Calculated properties

Formula	Case	Functional	Remark	Result
clean (110) facet of W	reaction Hf(MeCp)2Me(OMe) → Hf(MeCp)2(OMe)* + Me* (Hf(MeCp)2Me(OMe) = methoxo(methyl)bis(methylcyclopentadienyl)hafnium) at a full inhibitor layer of 3-hexyne (bound by hexyne → C6H9* + ½ H2; 3.4 per nm²), lateral cell area: 1.48 nm²	r2SCAN+rVV10	-	Hf–C distance of the forming or breaking bond in the activated complex 3.35 Å; C–W distance of the forming or breaking bond in the activated complex 3.11 Å
bare Ru(0001)	reaction Hf(MeCp)2Me(OMe) → Hf(MeCp)2(OMe)* + Me* (Hf(MeCp)2Me(OMe) = methoxo(methyl)bis(methylcyclopentadienyl)hafnium) at a full inhibitor layer of ethanol (bound by EtOH → C2H5O* + ½ H2; 5.7 per nm²), 1.57 nm² cell	r2SCAN+rVV10	an unconfirmed saddle; the inhibitors move aside, over an unknown barrier	Hf–C distance of the forming or breaking bond in the activated complex 3.09 Å; C–Ru distance of the forming or breaking bond in the activated complex 3.19 Å